Relaxed structures from a DFT study of the gas-phase insertion WOCl4 + SiHCl → WO(SiHCl2)Cl3

They can include metastable forms and fragments. Learned potentials proposed many of the starting structures.

The reactants' complex (5 Cl, 1 H, 1 O, 1 Si and 1 W atoms, singlet), relaxed in ωB97X-D3(BJ):
9
pbc="F F F"
W 0.063 -0.254 0.999
Cl 2.202 -0.664 1.557
Cl -1.906 0.178 -0.359
Cl 0.444 1.97 0.818
Cl -0.224 -2.413 0.298
O -0.773 -0.316 2.446
Si -0.376 -0.184 -2.163
H 0.687 -0.15 -0.956
Cl -0.116 1.832 -2.641
